Simulation summary

formula; symmetry; case; method; remark; result
monoclinic ordered Al0.5Ga0.5As; Cm; -; GFN1-xTB (tight binding); -; cell volume per atom 22.8 A^3/atom
CoNi3; R-3m; -; MEAM (force field); -; "VRH shear modulus G 92.94 GPa; Young's modulus (Voigt–Reuss–Hill average) 242.0 GPa; single-crystal elastic constant C11 343.6 GPa; single-crystal elastic constant C12 136.4 GPa; single-crystal elastic constant C13 127.5 GPa; single-crystal elastic constant C33 364.5 GPa"
orthorhombic ordered Si0.5Ge0.5; Imm2; -; hybrid DFT (HSE06); -; calculated Eg^dir 1.016 eV
Ge2CO6; C222; -; HSE06@PBE; -; calculated bandgap 5.16 eV
orthorhombic CoRuSi2V2; Pmn2_1; +3.6% shear, axes [010] and [001]; DFT (r2SCAN); -; "mean density of states in a window of roughly ±0.4 eV centred on EF 0.773 states/eV per atom; strain-induced change in total energy 5.737 meV per atom; σ_shear 4.036 GPa"
orthorhombic Ge2Si2Ti3V; Pmmm; +1.6% biaxial (001) strain at constant perpendicular cell length; DFT-PBE; doubtful: the average over energy may be far from the value at the Fermi level itself, and can even change the other way; mean density of states in a window of roughly ±0.2 eV centred on EF 0.693 states/eV per atom
CdSiSeTe2; -; sheet, +0.5% uniaxial strain in its plane, at right angles to a shortest lattice vector; DFT-PBE; doubtful; work function 4.67 eV
trigonal ordered PbS0.5Se0.5; P3m1; -; WC; doubtful; cell volume per atom 28.0 A^3/atom